Simulation summary

Pm-3m NdHg(111) on Fm-3m HfO2(111) / r2SCAN+rVV10 / shortest interfacial contact distance 2.31 angstrom / interface dipole barrier 0.501 eV
ZnO (10-10)/monoclinic BiVO4 (11-1) heterojunction / r2SCAN+rVV10 with HSE06 band edges / valence band discontinuity ΔEv (positive if higher in ZnO) -0.0818 eV / conduction band discontinuity ΔEc (positive if higher in ZnO) -0.699 eV
Pd (111)/single-layer WSe2 / r2SCAN+rVV10 / energy per unit area to separate the interface into unrelaxed slabs 1.17 J m-2 / vertical separation dz at the interface 2.44 angstrom / contact work function 5.33 eV / E_vac(with sheet) − E_vac(without sheet) -0.746 eV
BaO (100)/tetragonal GeO2 (100) heterojunction / r2SCAN+rVV10 with HSE06 band edges / valence band discontinuity ΔEv (positive if higher in BaO) 3.45 eV / conduction band discontinuity ΔEc (positive if higher in BaO) 2.93 eV
BaAg2 (112)/LaYO3 (001) / r2SCAN+rVV10 (remark: this method failed a lab check: work of separation) / work of separation 0.971 J m-2
P41212 Ti5Si4(101) on F-43m CdTe(110) / r2SCAN+rVV10 / shortest interfacial contact distance 2.73 angstrom / interface dipole barrier 0.406 eV
Au (111)/Cu2HgSiSe4 (010) / r2SCAN+rVV10 / shortest interfacial contact distance 2.59 angstrom / interface dipole barrier 0.543 eV
FeNi3 (111)/Mg (0001) / r2SCAN+rVV10 / work of separation 2.72 J m-2 / shortest interfacial contact distance 2.49 angstrom / contact potential Vc 1.36 eV
K in contact with AlP (110) / r2SCAN with HSE06 band edges (remark: this method failed a lab check: a barrier's change between two contacts on one III–V crystal; this method failed a lab check: a barrier's change between two nitrides or other such compounds on Si or Ge) / ΦBn 0.406 eV / ΦBp 1.85 eV
W2C (101)/rhombohedral InSe (0001) / r2SCAN+rVV10 (remark: this method failed a lab check: work of separation) / work of separation 1.70 J m-2
Ba3V2O8 (0001)/InGaO3 (0001) / r2SCAN+rVV10 / work of separation 0.246 J m-2 / shortest interfacial contact distance 2.97 angstrom / interface dipole barrier 0.408 eV
Ti2GaC (10-10)/Cu (110), lattice match 4 / r2SCAN+rVV10 / work of separation 2.09 J m-2 / shortest interfacial contact distance 2.24 angstrom / contact potential Vc -0.497 eV